Compound & Symmetry & System & Functional & Result \\
\hline
Ga-jadeite (NaGaSi2O6) & - & +1.5% [100] uniaxial strain & GLLB-SC & theoretical E_g^dir 7.097 eV \\
SiGe & P3m1, #156 & under 2 GPa & Tersoff (force field) & volume per atom 21 Å3/atom \\
CaSrTi2O6 & Amm2 & - & HSE06 hybrid DFT & theoretical E_g^dir 4.004 eV \\
Hf2TiN3 & P-3m1, #164 & - & DFT (PBE) & electronic density of states near the Fermi level (within about 0.2 eV) 0.349 states/eV per atom \\